formula & space group & case & theory & remark & result \\
\hline
La6C2BiSb & Fm-3m & - & MACE-MPA-0 (machine-learned potential) & - & Voigt–Reuss–Hill shear modulus 24.02 GPa; Young's modulus (Voigt–Reuss–Hill average) 62.83 GPa; second-order elastic constant C$_{11}$ 88.17 GPa; second-order elastic constant C$_{12}$ 37.68 GPa; second-order elastic constant C$_{44}$ 23.24 GPa; VRH Poisson's ratio 0.308 \\
sodium calcium lanthanum bromide NaCaLaBr$_{6}$ & P3, no. 143 & - & MACE-MPA-0 (machine-learned potential) & - & Voigt–Reuss–Hill shear modulus 11.94 GPa; Young's modulus (Voigt–Reuss–Hill average) 31.76 GPa; second-order elastic constant C$_{11}$ 43.64 GPa; second-order elastic constant C$_{12}$ 21.04 GPa; second-order elastic constant C$_{13}$ 27.40 GPa; second-order elastic constant C$_{33}$ 41.12 GPa \\
Fe$_{4}$CoZn$_{5}$ intermetallic & P4/mmm, no. 123 & - & SevenNet-l3i5 (machine-learned potential) & - & Voigt–Reuss–Hill shear modulus 50.86 GPa; Young's modulus (Voigt–Reuss–Hill average) 137.7 GPa; second-order elastic constant C$_{11}$ 246.2 GPa; second-order elastic constant C$_{12}$ 120.8 GPa; second-order elastic constant C$_{13}$ 119.5 GPa; second-order elastic constant C$_{33}$ 206.2 GPa \\
lead cadmium tin selenide Pb$_{6}$CdSnSe$_{8}$ & P2/m, no. 10 & - & SevenNet-0 (machine-learned potential) & - & Voigt–Reuss–Hill shear modulus 18.43 GPa; Young's modulus (Voigt–Reuss–Hill average) 48.34 GPa; VRH Poisson's ratio 0.311; longitudinal wave speed c$_{L}$ in a polycrystal 2.983 km s⁻¹; isotropic aggregate V$_{S}$ 1.561 km s⁻¹; elastic Debye temperature θ$_{D}$ 169.4 K \\
C$_{7}$H$_{3}$F$_{2}$As & P2$_{1}$/m, no. 11 & - & rVV10 & - & Voigt–Reuss–Hill shear modulus 3.30 GPa; Young's modulus (Voigt–Reuss–Hill average) 8.90 GPa; VRH Poisson's ratio 0.349 \\
Al$_{5}$InNP$_{3}$As$_{2}$ & Pm, no. 6 & - & GFN1-xTB (tight binding) & - & Voigt–Reuss–Hill shear modulus 25.52 GPa; Young's modulus (Voigt–Reuss–Hill average) 67.93 GPa; VRH Poisson's ratio 0.331; empirically estimated Vickers hardness 3.853 GPa; longitudinal wave speed c$_{L}$ in a polycrystal 5.450 km s⁻¹; isotropic aggregate V$_{S}$ 2.738 km s⁻¹ \\
Y$_{2}$Pt$_{6}$Al intermetallic & C2/m, no. 12 & - & PET-OMat-S (machine-learned potential) & - & Voigt–Reuss–Hill shear modulus 54.67 GPa; Young's modulus (Voigt–Reuss–Hill average) 146.5 GPa; VRH Poisson's ratio 0.340; longitudinal wave speed c$_{L}$ in a polycrystal 4.031 km s⁻¹; isotropic aggregate V$_{S}$ 1.984 km s⁻¹; elastic Debye temperature θ$_{D}$ 251.8 K \\
Zr3TiC2In2 & P3m1 & - & PET-MAD-S 1.6 (machine-learned potential) & - & Voigt–Reuss–Hill shear modulus 76.40 GPa; Young's modulus (Voigt–Reuss–Hill average) 183.7 GPa; second-order elastic constant C$_{11}$ 225.2 GPa; second-order elastic constant C$_{12}$ 53.34 GPa; second-order elastic constant C$_{13}$ 46.43 GPa; second-order elastic constant C$_{33}$ 186.3 GPa \\
Cs2CeCl6 (cesium hexachlorocerate(IV)) & P-3m1, no. 164 & - & PET-OMat-S (machine-learned potential) & - & Voigt–Reuss–Hill shear modulus 4.36 GPa; Young's modulus (Voigt–Reuss–Hill average) 11.28 GPa; second-order elastic constant C$_{11}$ 19.25 GPa; second-order elastic constant C$_{12}$ 6.75 GPa; second-order elastic constant C$_{13}$ 4.37 GPa; second-order elastic constant C$_{33}$ 13.70 GPa \\
Mo3Se2S2 & C2/m & - & PET-OMat-S (machine-learned potential) & - & Voigt–Reuss–Hill shear modulus 70.34 GPa; Young's modulus (Voigt–Reuss–Hill average) 172.4 GPa; VRH Poisson's ratio 0.225; longitudinal wave speed c$_{L}$ in a polycrystal 5.384 km s⁻¹; isotropic aggregate V$_{S}$ 3.206 km s⁻¹; elastic Debye temperature θ$_{D}$ 405.7 K \\
CaGdIrPt & Amm2 & - & MACE-MPA-0 (machine-learned potential) & - & Voigt–Reuss–Hill shear modulus 30.79 GPa; Young's modulus (Voigt–Reuss–Hill average) 81.95 GPa; VRH Poisson's ratio 0.331; longitudinal wave speed c$_{L}$ in a polycrystal 3.393 km s⁻¹; isotropic aggregate V$_{S}$ 1.706 km s⁻¹; elastic Debye temperature θ$_{D}$ 200.5 K \\
Rb$_{2}$Ge$_{2}$PAs & P3m1, no. 156 & - & SOGGA11 & - & Voigt–Reuss–Hill shear modulus 19.08 GPa; Young's modulus (Voigt–Reuss–Hill average) 47.24 GPa; second-order elastic constant C$_{11}$ 63.65 GPa; second-order elastic constant C$_{12}$ 20.73 GPa; second-order elastic constant C$_{13}$ 11.70 GPa \\
Fe$_{7}$Pt$_{2}$Pd$_{5}$ intermetallic & P4/mmm, no. 123 & - & PET-OMat-S (machine-learned potential) & - & Voigt–Reuss–Hill shear modulus 78.99 GPa; Young's modulus (Voigt–Reuss–Hill average) 202.0 GPa; second-order elastic constant C$_{11}$ 283.2 GPa; second-order elastic constant C$_{12}$ 36.89 GPa; second-order elastic constant C$_{13}$ 122.3 GPa; second-order elastic constant C$_{33}$ 249.4 GPa \\
magnesium indium boride MgInB$_{4}$ & P6/mmm, no. 191 & - & PET-MAD-S 1.6 (machine-learned potential) & doubtful: it relaxed to a cell whose proportions differ from the given one's by over 8% & Voigt–Reuss–Hill shear modulus 119.3 GPa; Young's modulus (Voigt–Reuss–Hill average) 281.8 GPa; second-order elastic constant C$_{11}$ 437.0 GPa; second-order elastic constant C$_{12}$ 63.43 GPa; second-order elastic constant C$_{13}$ 56.85 GPa; second-order elastic constant C$_{33}$ 191.8 GPa \\
GaAl$_{2}$Bi$_{3}$ intermetallic & P3m1, no. 156 & - & DFT (PBEsol) & - & Voigt–Reuss–Hill shear modulus 21.10 GPa; Young's modulus (Voigt–Reuss–Hill average) 54.36 GPa; second-order elastic constant C$_{11}$ 75.09 GPa; second-order elastic constant C$_{12}$ 29.03 GPa; second-order elastic constant C$_{13}$ 24.73 GPa; second-order elastic constant C$_{33}$ 77.83 GPa \\
ZnAl2SnO6 & R3 & R3 order with 77% unlike pairs & rigid-ion Morse (force field) & - & Voigt–Reuss–Hill shear modulus 93.75 GPa; Young's modulus (Voigt–Reuss–Hill average) 245.3 GPa; second-order elastic constant C$_{11}$ 376.7 GPa; second-order elastic constant C$_{12}$ 157.8 GPa; second-order elastic constant C$_{13}$ 122.3 GPa; second-order elastic constant C$_{33}$ 364.6 GPa \\
lanthanum indium gallium oxide La$_{4}$InGa$_{3}$O$_{12}$ & P$\bar{1}$, no. 2 & - & DFT (r2SCAN) & - & Voigt–Reuss–Hill shear modulus 78.48 GPa; Young's modulus (Voigt–Reuss–Hill average) 204.1 GPa; VRH Poisson's ratio 0.300; longitudinal wave speed c$_{L}$ in a polycrystal 6.197 km s⁻¹; isotropic aggregate V$_{S}$ 3.310 km s⁻¹ \\
U2SbN2 & P-3m1 & - & SevenNet-0 (machine-learned potential) & - & Voigt–Reuss–Hill shear modulus 41.30 GPa; Young's modulus (Voigt–Reuss–Hill average) 108.9 GPa; second-order elastic constant C$_{11}$ 169.0 GPa; second-order elastic constant C$_{12}$ 100.1 GPa; second-order elastic constant C$_{13}$ 55.13 GPa; second-order elastic constant C$_{33}$ 151.4 GPa \\
Ag2SiSe2S & Cmc21 & - & MACE-MPA-0 (machine-learned potential) & - & Voigt–Reuss–Hill shear modulus 9.24 GPa; Young's modulus (Voigt–Reuss–Hill average) 25.62 GPa; VRH Poisson's ratio 0.387; longitudinal wave speed c$_{L}$ in a polycrystal 3.184 km s⁻¹; isotropic aggregate V$_{S}$ 1.368 km s⁻¹; elastic Debye temperature θ$_{D}$ 158.8 K \\
BaCuSeO$_{6}$ & P312, no. 149 & - & MACE-MPA-0 (machine-learned potential) & - & Voigt–Reuss–Hill shear modulus 26.06 GPa; Young's modulus (Voigt–Reuss–Hill average) 70.26 GPa; second-order elastic constant C$_{11}$ 139.0 GPa; second-order elastic constant C$_{12}$ 64.20 GPa; second-order elastic constant C$_{13}$ 49.08 GPa; second-order elastic constant C$_{33}$ 103.6 GPa \\
molybdenum platinum silicide MoPt$_{3}$Si$_{5}$ & P3m1, no. 156 & - & PET-OMat-S (machine-learned potential) & - & Voigt–Reuss–Hill shear modulus 24.11 GPa; Young's modulus (Voigt–Reuss–Hill average) 68.69 GPa; second-order elastic constant C$_{11}$ 181.3 GPa; second-order elastic constant C$_{12}$ 133.1 GPa; second-order elastic constant C$_{13}$ 128.0 GPa; second-order elastic constant C$_{33}$ 225.6 GPa \\
BaGe$_{2}$Te$_{3}$ & P$\bar{3}$m1, no. 164 & - & PET-MAD-S 1.6 (machine-learned potential) & - & Voigt–Reuss–Hill shear modulus 25.46 GPa; Young's modulus (Voigt–Reuss–Hill average) 63.34 GPa; second-order elastic constant C$_{11}$ 70.79 GPa; second-order elastic constant C$_{12}$ 16.04 GPa; second-order elastic constant C$_{13}$ 32.69 GPa; second-order elastic constant C$_{33}$ 69.53 GPa \\
calcium cobalt oxide Ca$_{3}$CoO & Pm$\bar{3}$m, no. 221 & - & PET-OMat-S (machine-learned potential) & - & Voigt–Reuss–Hill shear modulus 28.38 GPa; Young's modulus (Voigt–Reuss–Hill average) 69.50 GPa; second-order elastic constant C$_{11}$ 73.05 GPa; second-order elastic constant C$_{12}$ 26.56 GPa; second-order elastic constant C$_{44}$ 32.43 GPa; VRH Poisson's ratio 0.225 \\
C10H6I6N2O2 & P-1 & - & SevenNet-0+D3(BJ) (machine-learned potential) & doubtful: it relaxed to a cell whose proportions differ from the given one's by over 8% & Voigt–Reuss–Hill shear modulus 5.01 GPa; Young's modulus (Voigt–Reuss–Hill average) 13.17 GPa; VRH Poisson's ratio 0.314; longitudinal wave speed c$_{L}$ in a polycrystal 2.306 km s⁻¹; isotropic aggregate V$_{S}$ 1.200 km s⁻¹; elastic Debye temperature θ$_{D}$ 154.3 K \\
KUF6 & R-3 & - & hybrid DFT (HSE06) & doubtful & Voigt–Reuss–Hill shear modulus 4.44 GPa; Young's modulus (Voigt–Reuss–Hill average) 11.57 GPa; second-order elastic constant C$_{11}$ 24.39 GPa; second-order elastic constant C$_{12}$ 13.62 GPa; second-order elastic constant C$_{13}$ 3.36 GPa; second-order elastic constant C$_{33}$ 10.77 GPa \\
magnesium rhodium sulfide MgRh$_{2}$S$_{4}$ & Fd$\bar{3}$m, no. 227 & - & DFT (PBEsol) & - & Voigt–Reuss–Hill shear modulus 34.08 GPa; Young's modulus (Voigt–Reuss–Hill average) 92.56 GPa; second-order elastic constant C$_{11}$ 140.3 GPa; second-order elastic constant C$_{12}$ 93.02 GPa; second-order elastic constant C$_{44}$ 43.56 GPa \\
Co3CuAl6 & P3m1 & - & MACE-MPA-0 (machine-learned potential) & - & Voigt–Reuss–Hill shear modulus 78.71 GPa; Young's modulus (Voigt–Reuss–Hill average) 197.5 GPa; second-order elastic constant C$_{11}$ 227.5 GPa; second-order elastic constant C$_{12}$ 84.11 GPa; second-order elastic constant C$_{13}$ 74.98 GPa; second-order elastic constant C$_{33}$ 288.1 GPa \\
TiCoP & F-43m & - & PET-OMat-S (machine-learned potential) & - & Voigt–Reuss–Hill shear modulus 100.5 GPa; Young's modulus (Voigt–Reuss–Hill average) 254.8 GPa; second-order elastic constant C$_{11}$ 301.7 GPa; second-order elastic constant C$_{12}$ 123.3 GPa; second-order elastic constant C$_{44}$ 108.9 GPa; VRH Poisson's ratio 0.268 \\
ordered GeS0.25Se0.25Te0.5 & P4/mmm, #123 & - & SevenNet-l3i5 (machine-learned potential) & - & Voigt–Reuss–Hill shear modulus 31.83 GPa; Young's modulus (Voigt–Reuss–Hill average) 79.56 GPa; second-order elastic constant C$_{11}$ 95.39 GPa; second-order elastic constant C$_{12}$ 53.30 GPa; second-order elastic constant C$_{13}$ 11.43 GPa; second-order elastic constant C$_{33}$ 134.1 GPa \\
Ca5Ga4Pb & P4/mmm & - & PET-OMat-S (machine-learned potential) & doubtful: it relaxed to a cell whose proportions differ from the given one's by over 8% & Voigt–Reuss–Hill shear modulus 19.90 GPa; Young's modulus (Voigt–Reuss–Hill average) 50.50 GPa; second-order elastic constant C$_{11}$ 61.08 GPa; second-order elastic constant C$_{12}$ 12.52 GPa; second-order elastic constant C$_{13}$ 34.17 GPa; second-order elastic constant C$_{33}$ 45.14 GPa \\
strontium gold zinc arsenide Sr$_{3}$Au$_{2}$Zn$_{2}$As$_{4}$ & P$\bar{3}$m1, no. 164 & - & PET-MAD-S 1.6 (machine-learned potential) & - & Voigt–Reuss–Hill shear modulus 32.24 GPa; Young's modulus (Voigt–Reuss–Hill average) 81.45 GPa; second-order elastic constant C$_{11}$ 118.2 GPa; second-order elastic constant C$_{12}$ 40.30 GPa; second-order elastic constant C$_{13}$ 30.84 GPa; second-order elastic constant C$_{33}$ 84.72 GPa \\
Li2TlAsS4 & I-42m & - & PET-OMat-S (machine-learned potential) & - & Voigt–Reuss–Hill shear modulus 11.77 GPa; Young's modulus (Voigt–Reuss–Hill average) 30.87 GPa; second-order elastic constant C$_{11}$ 50.35 GPa; second-order elastic constant C$_{12}$ 27.87 GPa; second-order elastic constant C$_{13}$ 19.08 GPa; second-order elastic constant C$_{33}$ 28.46 GPa \\